Simulation summary

Within HSE06, a pair made of Sn at the Ga position and Zn at the Ga position in monoclinic Ga2O3 (charge +1, spin 1/2, on the Ga site with 4 O at a mean 1.84 Å and the Ga site with 6 O at a mean 2.00 Å, about Cs symmetry, nucleus: Ga with 4 O at 1.83 to 1.87 Å, 4.44 Å from the atom with the most spin, mean of 2 alike) (remark: the isotropic part lacks core polarization) is found to have a smallest-magnitude principal value of the ⁶⁹Ga hyperfine tensor of -1.81 MHz, a ⁶⁹Ga A-tensor eigenvalue of intermediate magnitude of -3.94 MHz and a principal value of A(⁶⁹Ga) with the greatest magnitude of -4.23 MHz.
Within HSE06, a pair made of B at the Si position and Ga at the Si position in 4H-SiC (space group P63mc, hexagonal) (4H polytype, charge -1, spin 1/2, on the hexagonal site of Si and the hexagonal site of Si, about C1 symmetry, nucleus: Ga with 4 C at 1.98 to 2.15 Å, part of the defect, 2.15 Å from the atom with the most spin) (remark: the isotropic part lacks core polarization) is found to have a smallest-magnitude principal value of the ⁶⁹Ga hyperfine tensor of -46.1 MHz, a ⁶⁹Ga A-tensor eigenvalue of intermediate magnitude of -170 MHz and a principal value of A(⁶⁹Ga) with the greatest magnitude of -170 MHz.
A pair made of antisite Ga on the As sublattice and antisite Ga on the As sublattice in zinc-blende GaAs (charge 0, spin 1, about Cs symmetry, nucleus: Ga with 4 Ga at 2.40 to 2.57 Å, part of the defect and with the most spin, mean of 2 alike) was studied in HSE06 (remark: the ground state is unsure; the isotropic part lacks core polarization), where its smallest-magnitude principal value of the ⁶⁹Ga hyperfine tensor equals 34.6 MHz, its ⁶⁹Ga A-tensor eigenvalue of intermediate magnitude equals -86.0 MHz and its principal value of A(⁶⁹Ga) with the greatest magnitude equals -86.6 MHz.
Within HSE06, a pair made of Mn at the Ga position and a vacancy on the N sublattice in alpha-GaN (charge +3, spin 2, about Cs symmetry, nucleus: Ga with 4 N at 1.92 to 1.95 Å, 3.26 Å from the atom with the most spin, mean of 2 alike) (remark: the isotropic part lacks core polarization) is found to have a smallest-magnitude principal value of the ⁶⁹Ga hyperfine tensor of 16.3 MHz, a ⁶⁹Ga A-tensor eigenvalue of intermediate magnitude of 16.8 MHz and a principal value of A(⁶⁹Ga) with the greatest magnitude of 20.6 MHz.
Ga on Zr's site next to Ga on Zr's site in monoclinic ZrO2 (space group P21/c) (charge -1, spin 1/2, about C1 symmetry, nucleus: Ga with 4 O at 1.91 to 1.94 Å, part of the defect, 2.61 Å from the atom with the most spin) was studied in HSE06 (remark: this charge is never the stable one; the isotropic part lacks core polarization), where its smallest-magnitude principal value of the ⁶⁹Ga hyperfine tensor equals -45.6 MHz, its ⁶⁹Ga A-tensor eigenvalue of intermediate magnitude equals -45.9 MHz and its principal value of A(⁶⁹Ga) with the greatest magnitude equals -48.8 MHz.
O on P's site next to Zn on Ga's site in zinc-blende GaP (space group F-43m) (charge -1, spin 1/2, about Cs symmetry, nucleus: Ga with 4 P at 2.36 to 2.37 Å, 3.94 Å from the atom with the most spin) was studied in HSE06 (remark: this charge is never the stable one; the isotropic part lacks core polarization), where its smallest-magnitude principal value of the ⁶⁹Ga hyperfine tensor equals 110 MHz, its ⁶⁹Ga A-tensor eigenvalue of intermediate magnitude equals 112 MHz and its principal value of A(⁶⁹Ga) with the greatest magnitude equals 126 MHz.
Ga on Mg's site next to Ga on Mg's site in MgO (space group Fm-3m) (charge +1, spin 1/2, about C2v symmetry, nucleus: Ga with 6 O at 2.03 to 2.04 Å, part of the defect, 3.07 Å from the atom with the most spin) was studied in HSE06 (remark: this charge is never the stable one; the isotropic part lacks core polarization), where its smallest-magnitude principal value of the ⁶⁹Ga hyperfine tensor equals 115 MHz, its ⁶⁹Ga A-tensor eigenvalue of intermediate magnitude equals 115 MHz and its principal value of A(⁶⁹Ga) with the greatest magnitude equals 115 MHz.